Calculated properties

## Zn5NiO6 in C2/m, No. 12, sheared by +4.5% between the [100] and [010] axes
PET-OMat-S (machine-learned potential) results
remark: without LO-TO splitting
highest Γ-point phonon frequency: 489 cm⁻¹